Simulation summary

MAX-phase niobium germanium carbide was studied in r2SCAN, where its V/N equals 14.3 A^3/atom.
ZrNbN2 in No. 166 was studied in r2SCAN, where its V/N equals 11.4 A^3/atom.